Computed values

At the GGA-PBE level, Ru$_{4}$Mn (R$\bar{3}$m, rhombohedral) (at 4.5 GPa) shows a density of states within about 0.2 eV of the Fermi energy of 1.198 states/eV per atom, a spin polarization near E$_{F}$ of -3.27 % and a largest local spin magnetic moment μ$_{spin}$ of 1.269 μ_B.

According to LDA, ordered In$_{0.5}$Ga$_{0.5}$O (P4mm, tetragonal) has a density of states within about 0.2 eV of the Fermi energy of 0.236 states/eV per atom.

According to GGA-PBEsol, Ba$_{2}$TaRuO$_{6}$ (P4/mmm, tetragonal) (-1% uniaxial strain along [100]) has a density of states within about 0.2 eV of the Fermi energy of 0.353 states/eV per atom, a spin polarization near E$_{F}$ of -14.39 %, a largest local spin magnetic moment μ$_{spin}$ of 0.407 μ_B, an E$_{strain}$ of 1.271 meV atom⁻¹ and a σ (uniaxial, tension positive) of -2.866 GPa.

According to r2SCAN+rVV10, TiReS$_{4}$ (P$\bar{6}$m2, hexagonal) (at 4 GPa) has a density of states within about 0.2 eV of the Fermi energy of 0.713 states/eV per atom.